Calculated properties

Formula	Space group	Case	Functional	Remark	Result
amorphous In-Zn-O with In:Zn = 1:1	-	O atom (bonded to 2 In and 2 Zn; 2.50 Å from the defect) at an O vacancy holding two H (charge 0; as two H on metals; the missing O was bonded to 3 In and 1 Zn; nearest metals Zn at 1.9 Å, In at 2.1 Å, In at 2.2 Å, In at 2.8 Å and In at 3.0 Å)	HSE06 on r2SCAN geometries	such values missed their lab check; a learned potential made the glass; the sign means little, as η is near 1	quadrupole coupling C_Q of ¹⁷O 2.16 MHz
an extra Co atom in amorphous Sc2O3	-	mean over cells' lowest sites	HSE06 on r2SCAN geometries	not checked against measurements; a learned potential made the glass; an electronic state is unsure	transition level above valence band (0/-1) 5.07 eV
amorphous In-Ga-O with In:Ga = 1:1	-	O atom (bonded to 2 In and 1 Ga; to 3 In and 1 Ga without the defect; 3.33 Å from the defect) at interstitial H (charge -1; as a hydroxyl; nearest metals In at 2.4 Å, Ga at 2.6 Å, In at 2.8 Å, Ga at 3.1 Å and Ga at 3.3 Å)	r²SCAN	such values missed their lab check; a learned potential made the glass; metals trap two of the electrons, and in HSE06 such forms are almost never as stable as charge +1	quadrupole coupling C_Q of ¹⁷O 5.49 MHz; field-gradient asymmetry η 0.65
(0001) surface of β-Si3N4 bearing 6.0 NH2 and 6.0 NH per square nanometer	-	band of the N-H stretch of hydrogen-bonded NH2 bonded to Hf and Si (one mode per cell) at the reacting site after the step N-HfCl2(NH2)* + NH3 → N-HfCl(NH2)2* + HCl (earlier: HfCl4 binds at N-H and loses Cl as HCl, then NH3 replaces the grafted group's Cl with NH2, releasing HCl), 1.5 nm² cell	PBEsol	not checked against measurements; the product may have lower forms; rough, from few k-points	infrared intensity (per cell, summed over both in-plane directions) 540 km/mol
bare GaAs(110)	-	O atom (in OH; bonded to H, and to Ga of the surface) of the adsorbed product of the step H2O → OH* + H* (H2O dissociates at a bond to H), coverage 0.74 per nm²	PBEsol ΔSCF on r2SCAN+rVV10 geometries	not checked against measurements; the product may have lower forms	core-level O 1s binding-energy shift (relative to O bonded to 2 H in gaseous H2O) -4.70 eV
ordered In0.5Al0.5P	No. 115	substitutional Gd on the In site (GdIn)	DD-RSH-CAM	-	only stable charge 0.00 e
product complex of the gas-phase reaction MoH2Cp2 + SiH(NH2)3 → MoH3Cp + Si(NH2)3(cyclo[CHCHCHCHCH])	-	singlet; second reactant: a molecular model of a hydride on nitride; surface modeled: silicon nitride	ωB97X-D3(BJ)	-	entropy at 298 K and 1 bar relative to the separated reactants -187.2 J/(mol K); total Hirshfeld charge on the first reactant's atoms 0.04 e
sinoite (Si2N2O)	-	substitutional Cr on the Si site (CrSi), net spin 3 μB at charge -1 and 4 μB at charge -2	r²SCAN	such energies were too low in their lab check	vertical emission energy if radiative (electron capture at charge -1) 0.10 eV; vertical photoionization energy (electron release from charge -2) 1.97 eV; vertical emission energy if radiative (hole capture at charge -2) 3.66 eV; vertical photoionization energy (hole release from charge -1) 5.53 eV
zircon-type HfSiO4	-	P–Ti defect pair (PSi–TiHf), charge -2, spin 1/2, about C1 symmetry, nucleus: Ti with 7 O at 2.05 to 2.55 Å, part of the defect and with the most spin	PBEsol on HSE06 geometries	-	net spin on the atom (in its Voronoi cell) 0.896 electrons
α-cristobalite SiO2(101) with 4.9 single silanols per nm²	-	reaction O-AlMe(OiPr)* + OH → O-Al(OH)(OiPr)* + Me (ligand's substitution by a radical; following O-H* + AlMe2(OiPr) → O-AlMe(OiPr)* + CH4; the grafted Al is bonded to one O and one OH of the surface), 1.63 nm² cell	r2SCAN+rVV10	not checked against measurements; a barrierless path may exist; the saddle may be that of another motion	transition-state energy (relative to the separated reactants) -1.49 eV; reverse barrier (from the adsorbed products) 0.92 eV
amorphous Ga-Zn oxide (Ga:Zn = 2:1)	-	H atom (of a hydroxyl; nearest O at 0.987 and 1.87 Å; its O has Ga at 1.90 Å (which has 4 O), Zn at 1.98 Å (4 O), Zn at 2.46 Å (3 O)) at interstitial H (charge -1; as a hydroxyl; nearest metals Ga at 2.4 Å, Zn at 2.5 Å, Zn at 2.6 Å, Zn at 2.6 Å and Ga at 2.7 Å)	r²SCAN	such values missed their lab check, which had only other elements; a learned potential made the glass; metals trap two of the electrons; includes a lasting rearrangement of the glass	quadrupole coupling C_Q of ²H 0.227 MHz; field-gradient asymmetry η 0.05
reaction Mo(PhMe)2* → Mo(cyclo[C(CH2)CHCHCHCHCH])(PhMe)* + H* on Mo(110) precovered with 9.1 O per nm²	-	1.75 nm² cell	rev-vdW-DF2	the barrier may be too high, as the path starts above the reactants' lowest state; the layer rearranges into a higher form than its reference, and a lower one may exist	C-H distance in the transition state (breaking bond) 1.52 Å; magnitude of the transition state's imaginary frequency (rigid slab) 1026 cm-1; net Bader charge on the adsorbate in the transition state -0.38 e; zero-point correction to the forward barrier -0.25 eV
third transition state in the aqueous cleavage of the Si-C bond of SiF3-CH=CH2 (a cluster model of a low-k film, as made or after a plasma) by OH⁻	-	3 further explicit waters, etchant at 1 mol/L, associative path; at this point: Si-C breaks and H transfer	B3LYP-D4/C-PCM	-	Si-C distance (bond to the leaving group) 2.176 Å; magnitude of the imaginary frequency 1389 cm-1
β-Ga2O3	No. 12	substitutional P on the O site (PO), on the O site with 4 Ga neighbours at a mean 2.01 Å, and after taking an electron on the O site with 3 Ga neighbours at a mean 1.87 Å, net spin 0 μB at charge +7 and 1 μB at charge +6	HISS	it has rearranged away from the named sites; the same atoms are lower as another defect; one charge is never the lowest (negative U); an unsure charge correction	mass-weighted displacement ΔQ between the charge states (+7/+6) 13.11 amu^½ Å; largest displacement of an atom between the charge states (+7/+6) 1.73 Å
NbP	No. 109	freestanding 0.66-nm-thick (112)-oriented thin film, 6 atomic layers, unlike faces with the top one Nb-terminated, with 3.4 H atoms/nm² adsorbed in an ordered layer on the top face, 300 K, current along [1-10], by projection on atomic spheres	r²SCAN	very sensitive to the Fermi level	share of the ballistic conductance (on the adsorbed H) 0.1 %; share of the ballistic conductance (layer 1 from the top, Nb) 41.7 %; share of the ballistic conductance (layer 2 from the top, P) 2.4 %; share of the ballistic conductance (layer 3 from the top, Nb) 17.1 %; share of the ballistic conductance (layer 4 from the top, P) 0.9 %; share of the ballistic conductance (layer 5 from the top, Nb) 35.1 %
3-atom Fe cluster on the Ti(0001) surface	-	-	PBEsol	the slab's magnetism may be an artefact; the same calculation in r2SCAN+rVV10 missed its lab check; reactions weren't searched for, so a lower one may exist	energy of a form that breaks surface bonds, relative to the lowest intact form -0.57 eV
hydroxylated (0001) surface of α-Al2O3 at a bridging OH coverage of 15.3 nm⁻²	-	band of the C-O stretch of CO bonded to Ru (the lower in wavenumber of 2 such; one mode per cell) at the reacting site after the step Ru(dmbd)(CO)3 → Ru(dmbd)(CO)2* + CO (dmbd = 2,3-dimethylbutadiene), 1.4 nm² cell	r2SCAN+rVV10	such values missed their lab check in r2SCAN+rVV10; the product may have lower forms	harmonic wavenumber 1973 cm-1; harmonic wavenumber with D in place of H 1972 cm-1
YAG (Y3Al5O12)	-	substitutional Pb on the Y site (PbY), with the pure elements as reservoirs	rev-vdW-DF2 with HSE06 band edges	not checked against measurements	formation energy with Fermi level in mid gap 7.62 eV; most stable charge with Fermi level in mid gap -1 e
hydroxylated (-111) surface of monoclinic HfO2 with 2.3 terminal and 2.3 bridging OH groups per nm²	-	surface Hf atom (bonded to 6 O, and to N of the adsorbate; 1.5 Å below the adsorbate-free surface's top heavy atom; one of 2 alike) beside intact adsorbed Sn(NMe2)4, coverage 0.76 per nm²	r2SCAN ΔSCF on r2SCAN+rVV10 geometries	its lab check passed, but had no case like this; its calibration, in a metal, may not carry over; at best metastable, as a reacted form is lower; less sure for a transition metal in a compound	core-level Hf 4f7/2 binding energy (from the vacuum level of the adsorbate-free surface, calibrated to one measured line) 21.30 eV
4H-SiC	-	complex formed by substitutional Cl on the C site and substitutional vanadium on the Si site, 4H polytype, charge +2, spin 1, on the quasi-cubic site of C and the quasi-cubic site of Si, about C3v symmetry, nucleus: Cl with 3 Si at 2.29 Å and 1 V at 2.35 Å, part of the defect, 2.35 Å from the atom with the most spin	HSE06	the isotropic part lacks core polarization; in a test radical the isotropic part was over 25% off the all-electron value	principal ³⁵Cl hyperfine value (smallest in size) -6.87 MHz; principal ³⁵Cl hyperfine value (middle in size) -6.87 MHz; principal ³⁵Cl hyperfine value (largest in size) -8.73 MHz
unsupported 6-cation-layer slab model of the rutile (P42/mnm) TiO2 (110) surface	-	2×1 cell, bare, doped with 1 Ba for Ti and 1 O vacancy per 38 Å² cell, dopants in the second cation layer	one-shot HSE06 on r2SCAN+rVV10 orbitals and geometries	not checked against measurements; one-shot gaps come out too wide in this compound; the k-mesh can miss a band edge	electron affinity (face near the dopants) 4.71 eV; electron affinity (far face) 4.41 eV; computed band gap (counting any surface states) 3.93 eV
As dangling bond (backed by two Ga and one In) with added OH near the interface of Al2O3 on In0.5Ga0.5As(110)	-	0.6 Å into the In0.5Ga0.5As from interface 1, the upper (110) face of In0.5Ga0.5As against Al2O3	r²SCAN	one site in one model; one charge is only metastable; a lower structure may be missing; the passivant doesn't stay bonded at the defect; the defect moves or rebonds away from this site; its depth differs with its charge; the same calculation in HSE06 missed its lab check	transition level above valence band of In0.5Ga0.5As (-1/-2) -0.07 eV
c-Si	-	Bi–C defect pair (BiSi–CSi), net spin 0 μB at charge +1 and 1 μB at charge 0	r²SCAN	this method missed its lab check	transition level above valence band (+1/0) 0.46 eV; transition level below conduction band (+1/0) 0.32 eV
amorphous Ga-Zn oxide (Ga:Zn = 1:2)	-	O atom (bonded to 2 Ga and 2 Zn; 3.74 Å from the defect) at an O vacancy with one H 4.0 Å away (charge -1; as H on metal; the missing O was bonded to 1 Ga and 2 Zn; the metals nearest to the vacant site are Zn at 1.4 Å, Zn at 1.7 Å, Ga at 2.1 Å, Ga at 3.1 Å and Zn at 3.2 Å)	HSE06 on r2SCAN geometries	such values missed their lab check; a learned potential made the glass; metals trap two of the electrons, and in HSE06 such forms are almost never as stable as charge +1	quadrupole coupling C_Q of ¹⁷O -3.99 MHz
α-GaN	-	Cd–F defect pair (CdGa–FN), charge 0, spin 1/2, about C1 symmetry, nucleus: Ga with 4 N at 1.93 to 1.96 Å, 3.12 Å from the atom with the most spin	r2SCAN on HSE06 geometries	this charge is never the stable one; the isotropic part lacks core polarization; in a test radical the isotropic part was over 25% off the all-electron value	isotropic ⁶⁹Ga hyperfine coupling a 92.3 MHz; axial ⁶⁹Ga hyperfine coupling b (A∥ = a + 2b) 3.60 MHz
Ru2Al3	No. 139	vacancy-assisted Ge migration, on Al's site, paired with a vacancy of Al, rich limits set by the pure elements or spontaneous vacancies, ignoring other compounds	optB86b-vdW on r2SCAN geometries	the same calculation in r2SCAN missed its lab check; an upper bound; diffusion in real samples may be far faster	activation energy of diffusion with equilibrium vacancies (Ru-rich) 2.61 eV; activation energy of diffusion with equilibrium vacancies (Al-rich) 3.72 eV
NbB2	No. 191	vacancy-assisted La migration, on Nb's site, paired with a vacancy of Nb	RPBE on r2SCAN geometries	not checked against measurements	solute-vacancy binding energy (positive if they attract) 0.02 eV
clean amorphous InGaZnO4 surface	-	F atom (in ClF2; bonded to Cl, and to In of the surface) of reacted ClF3 (split into ClF2 (on In and O) and F (on Zn)), coverage 0.86 per nm²	PBEsol ΔSCF on r2SCAN+rVV10 geometries	not checked against measurements; one small patch, and a learned potential made the glass; other products may be lower; less sure, as electrons probably drifted into a level that the hole pulls down	core-level F 1s binding-energy shift (relative to F bonded to Cl in gaseous ClF3, a mean over 3 such atoms) -2.30 eV
amorphous In-Ga-Zn-O (In:Ga:Zn = 2:3:1)	-	O atom (bonded to 2 In, 1 Ga and 1 Zn; 3.67 Å from the defect) at interstitial H (charge +1; as a hydroxyl; nearest metals Ga at 2.4 Å, Ga at 2.6 Å, In at 2.7 Å, Ga at 2.8 Å and Ga at 3.0 Å)	r²SCAN	such values missed their lab check; a learned potential made the glass	quadrupole coupling C_Q of ¹⁷O -2.05 MHz; field-gradient asymmetry η 0.39
PF3-precovered Ru(0001) (2.9 PF3 per nm²) with adsorbed CH3OH	-	1.02 nm² cell	optB88-vdW//rev-vdW-DF2	the same calculation in rev-vdW-DF2 missed its lab check on clean surfaces	adsorption energy (negative if bound) -1.00 eV; change in adsorption energy from the clean surface (positive if weaker) -0.21 eV
TiSi2	No. 70	sulfur displaced off-center from the titanium lattice site, with a the shortest axis and c the longest	r²SCAN	not checked against measurements; a lower pair with a displaced host atom isn't counted; only metastable, as the same atoms are lower as a pair	formation energy relative to that of S's most stable site (extreme Ti-rich limit, where a native defect costs no energy) 5.32 eV; formation energy relative to that of S's most stable site (extreme Si-rich limit, where a native defect costs no energy) 0.00 eV; formation energy relative to that of S's most stable site (chemical potentials midway between their two extremes) 2.57 eV
reaction Al(hfac)I2* → Al(hfac)I* + I* on Al/Cu-terminated η2-CuAl(001) (axes b < c < a)	-	hfac: hexafluoroacetylacetonate	harmonic transition-state theory on rev-vdW-DF2	this method missed its lab check on barriers	log10 of the forward rate constant in s⁻¹ (200 °C) 12.0; log10 of the forward rate constant in s⁻¹ (300 °C) 12.1; log10 of the forward rate constant in s⁻¹ (400 °C) 12.1; log10 of the backward rate constant in s⁻¹ (300 °C, per site at unit coverages) 4.6; log10 of the reaction probability per collision from the gas (300 °C) 0.0